Calculated properties

When HfZrTi2Si8 in Cm is calculated with DFT-PBEsol, the average distance d_avg from Hf to the 10 nearest atoms is 2.767 Å and the average distance d_avg from Zr to the 10 nearest atoms is 2.769 Å.